NiRuF6 [R-3]; r2SCAN+U shifted to the HSE06 gap; calculated onset above band gap 0.05 eV; onset of direct absorption at 10 per μm 4.68 eV; direct absorption at 589 nm 0.00 per μm; efficiency of an ideal solar cell 0.5 μm thick by direct absorption 5.5 %
C12H12EuNaO12 [C2221]; r2SCAN+rVV10 shifted to the HSE06 gap; calculated onset above band gap 0.25 eV; onset of direct absorption at 10 per μm 5.71 eV; direct absorption at 589 nm 0.00 per μm; efficiency of an ideal solar cell 0.5 μm thick by direct absorption 9.4 %
HgBeS2 [P-4m2]; r2SCAN shifted to the HSE06 gap; calculated onset above band gap 0.04 eV; onset of direct absorption at 10 per μm 3.22 eV; direct absorption at 589 nm 0.79 per μm; efficiency of an ideal solar cell 0.5 μm thick by direct absorption 19.2 %
triclinic Gd$_{6}$CrSi$_{2}$S$_{14}$ [P1]; r2SCAN shifted to the HSE06 gap; calculated onset above band gap 0.05 eV; onset of direct absorption at 10 per μm 3.91 eV; direct absorption at 589 nm 9.0 per μm; efficiency of an ideal solar cell 0.5 μm thick by direct absorption 23.1 %